Simulation summary

Formula & Space group & System & Theory & Result \\
\hline
Nb4VRu & P4/mmm & Pd_Ru defect, sublattice concentration 1/4 & PBEsol & density of states N(E) averaged over approximately EF ± 0.4 eV 0.970 states/eV per atom \\
SrPdSb & I41md & - & HSE06 & density of states N(E) averaged over approximately EF ± 0.4 eV 0.360 states/eV per atom \\
Pd12AuBi3 & P4/mmm & Ag substituting for Pd (site 2 of 5), 1 in 24 & BEEF-vdW & density of states N(E) averaged over approximately EF ± 0.4 eV 0.588 states/eV per atom \\
Sc2PdGa3 & P63/mmc & V_Ga^{0} defect, 36-atom supercell & HSE06 & density of states N(E) averaged over approximately EF ± 0.4 eV 0.565 states/eV per atom \\
SrMg7Al5 & Cm & - & r2SCAN & density of states N(E) averaged over approximately EF ± 0.4 eV 0.368 states/eV per atom \\
Ni2CuBi4 & P21/m & Ag_Cu defect, sublattice concentration 1/4 & optPBE-vdW & density of states N(E) averaged over approximately EF ± 0.4 eV 0.404 states/eV per atom \\
Pt2Pd3Cu & P4/mmm & - & HISS & density of states N(E) averaged over approximately EF ± 0.4 eV 0.770 states/eV per atom \\
Mg2LaAg & F-43m & - & HISS & density of states N(E) averaged over approximately EF ± 0.4 eV 0.503 states/eV per atom \\
Pd5BiSe & P4/mmm & - & LDA & density of states N(E) averaged over approximately EF ± 0.4 eV 0.614 states/eV per atom \\
TaSi2C3 & Cm & Si_i^{0} defect, 36-atom supercell & HSE06 & density of states N(E) averaged over approximately EF ± 0.4 eV 0.116 states/eV per atom \\
AlB2-type MgB2 & P6/mmm & - & r2SCAN & density of states N(E) averaged over approximately EF ± 0.4 eV 0.212 states/eV per atom \\
ScPt3Al2 & P63/mmc & - & LDA & density of states N(E) averaged over approximately EF ± 0.4 eV 0.307 states/eV per atom \\
AgMnTiS4 & Imma & Zr_Ti defect, sublattice concentration 1/4 & TM & density of states N(E) averaged over approximately EF ± 0.4 eV 0.396 states/eV per atom; total spin magnetic moment of the cell 0.002 μB; largest single-site spin moment (m_max) 3.286 μB \\
Pt5InGe & P4/mmm & - & r2SCAN & density of states N(E) averaged over approximately EF ± 0.4 eV 0.427 states/eV per atom \\
InGaNAs & Cm & C_N defect (next to 1 Ga and 3 In), sublattice concentration 1/8 & r2SCAN & density of states N(E) averaged over approximately EF ± 0.4 eV 0.155 states/eV per atom \\
Ti5Pt3 & Cmmm & Pd_Pt defect (next to 4 Pt and 8 Ti), sublattice concentration 1/12 & PBEsol & density of states N(E) averaged over approximately EF ± 0.4 eV 1.280 states/eV per atom \\